Formula; Symmetry; Method; Remark; ΔE_mix vs. P6/mmm BaGa2 and P6/mmm BaGe2 [meV atom⁻¹]
BaGaGe; P-6m2, No. 187; RPA@r²SCAN; doubtful: the cell and its end members may not have kept one structure; -112.8